Computed values

PET-OMat-S (machine-learned potential) gives Ag₂Mg in Fd-3m an arithmetic mean of the Voigt and Reuss shear moduli of 17.47 GPa, a VRH-averaged elastic modulus E of 48.11 GPa, an elastic stiffness coefficient c11 of 77.98 GPa, an elastic stiffness coefficient c12 of 58.79 GPa, an elastic stiffness coefficient c44 of 26.08 GPa and a highest Γ-point phonon frequency of the simulation cell of 243.6 1/cm.
DFT (PBE) predicts that C₅Hf₃Ta₂ in Immm has a DOS near EF (about ±0.4 eV) of 0.240 states/eV per atom.
DFT (PBEsol) gives the (11-20) surface of AlAsGaN in P3m1 (5.3 Å film) an E_vac − E_CBM of 4.62 eV.
vdW-DF-C09 predicts that the (001) surface of Co₄Ru in C2/m (10.5 Å film) (remark: doubtful: it includes the strain energy of another functional's geometry) has a surface energy per unit area of 3.54 J/m².
DFT (PBEsol) gives wurtzite AlP in P63mc a calculated band-gap energy of 1.82 eV. When AlP (F-43m) is measured, the band gap is 2.52 eV (0 K, indirect).
DFT (PBEsol) gives N₆NbTaV₄ in Amm2 an atomic volume of 9.1 Å^3/atom.
DFT (PBE) predicts that neutral lithium at an interstitial site in AlB₇N₈ in Cm (48-atom cell) has a calculated largest spacing between adjacent energy levels near the Fermi level of 3.383 eV and a calculated occupied-unoccupied gap of 0.000 eV.
DFT (PBEsol) predicts that karrooite (MgTi2O5) in Cmcm has a calculated smallest direct gap of 2.835 eV. In the lab, MgTi2O5 (Cmcm) shows a band gap of 3.4 eV (pseudobrookite).
DFT (PBE) predicts that the (100) surface of GaSb in I-4m2 (11.1 Å film) has a DOS near EF (about ±0.2 eV) of 0.348 states/eV per atom.
r2SCAN+D3(BJ) gives a sheet of 2H-WSSe in P63mc (1 layer) (remark: doubtful) an ionization energy of 5.28 eV.
r2SCAN+D3(BJ)-ATM predicts that the (11-20) surface of As₂BGa₂Sb in P3m1 (3.9 Å film) has an ionization energy of 5.33 eV.
HSE06@PBE gives a neutral sulfur vacancy (site 1 of 2) in 4H-SZn in P6₃mc (32-atom cell) a calculated largest spacing between adjacent energy levels near the Fermi level of 2.394 eV and a calculated occupied-unoccupied gap of 2.394 eV. Experimentally, undoped SZn (4H, P63mc) has a band gap of 3.85 eV.